Computed values

a Si dangling bond (backed by two Ge and one Si) with added Br near the interface of HfO2/SiO2 on Si0.75Ge0.25(001) strained to Si, 0.6 Å into the Si0.75Ge0.25 from interface 4, the lower (001) face of Si0.75Ge0.25 against SiO2 | r2SCAN (remark: one site in one model; shallow levels aren't counted; a lower structure may be missing) | thermodynamically stable charge state for all Fermi levels in the Si0.75Ge0.25 gap: 0.00 e